Calculated properties

formula	symmetry	system	functional	remark	result
InGaAlAs3	P3m1	neutral arsenic monovacancy (next to 3 Al and 1 In), periodic cell with 24 atoms	r2SCAN+D3(BJ)	doubtful: the moment doesn't fit the electron count, so bands are partly filled on this k-mesh	calculated gap between filled and empty levels 0.000 eV
ordered HgS0.2Se0.2Te0.6	Cm	bismuth atom occupying a tellurium lattice site (site 3 of 3), sublattice concentration 1/9	B3LYP	doubtful: the step to a band edge, which was taken from another method's bands, may not hold here	calculated gap between filled and empty levels 0.000 eV
Ti4AlN3	P63/mmc	Pb substituting for Ti (6-fold site), 12.5% Pb	HSE06	-	calculated gap between filled and empty levels 0.000 eV
Hg2Zn3Se4Te	Cm	-	vdW-DF2	-	calculated gap between filled and empty levels 0.000 eV
Y2InAlN4	Pm	neutral Y vacancy (site 1 of 2), 32-atom cell	HSE06	-	calculated gap between filled and empty levels 0.802 eV; net spin moment of the cell 3 μB; largest spin moment on one atom 0.630 μB
Ba3MnSn2O9	P-3m1	neutral tin monovacancy, periodic cell with 30 atoms	SOGGA	doubtful: the moment doesn't fit the electron count, so bands are partly filled on this k-mesh	calculated gap between filled and empty levels 0.000 eV
In4Ga2PAs5	Pm	neutral In-on-Ga antisite (site 1 of 2), 24-atom cell	LDA	doubtful: the k-points may have missed a band edge, or a crossing of bands	calculated gap between filled and empty levels 0.027 eV
ordered Ga0.4Al0.6P0.5Sb0.5	Cm	arsenic atom occupying a phosphorus lattice site (site 4 of 5), with 20% arsenic	r2SCAN-L	-	calculated gap between filled and empty levels 0.173 eV
Nb4AsP3	Pc	neutral As-on-P antisite (site 1 of 3), 32-atom cell	r2SCAN+rVV10	doubtful	calculated gap between filled and empty levels 0.104 eV
strontium scandate (SrSc2O4)	Fd-3m	cadmium atom occupying a scandium lattice site, sublattice concentration 1/8	LDA	doubtful	calculated gap between filled and empty levels 0.000 eV
ordered Sc0.375In0.25Al0.375N	P2/m	neutral native nitrogen interstitial, periodic cell with 32 atoms	DD-r2SCANH	-	calculated gap between filled and empty levels 1.236 eV; net spin moment of the cell 1 μB; largest spin moment on one atom 0.248 μB
ordered In0.75Al0.25As	P3m1	neutral arsenic antisite on the aluminum site, periodic cell with 32 atoms	HSE06	-	calculated gap between filled and empty levels 0.000 eV
ordered ZnS0.75Te0.25	R3m	neutral sulfur monovacancy (site 1 of 3), periodic cell with 32 atoms	HSE06	-	calculated gap between filled and empty levels 0.615 eV
ordered Sr0.5Ca0.5Te2	P4/nbm	-	AM05	-	calculated gap between filled and empty levels 0.079 eV
ordered Sc0.375Ga0.375Al0.25N	Cmm2	zinc atom occupying an aluminum lattice site (site 2 of 2), sublattice concentration 1/4	r2SCAN+rVV10	-	calculated gap between filled and empty levels 0.000 eV
Sc7NiCl12	R-3	neutral scandium monovacancy (next to 5 Cl and 1 Ni), periodic cell with 40 atoms	r²SCAN	-	calculated gap between filled and empty levels 0.000 eV